Simulation summary

[PBEsol] monoclinic ordered Ca2N2Se0.5S0.5 (C2): E_form = -1.15 eV atom⁻¹
[GW (G0W0 from PBE)] trigonal ordered In0.5Ga0.5P (P3m1), under an applied pressure of 1.5 GPa: computed smallest valence-to-conduction band gap at the same k-point = 1.377 eV; vs expt.: In0.5Ga0.5P (alloy, F-43m) at ambient pressure: band gap 1.9 eV (298 K, direct, random alloy (disordered Ga/In))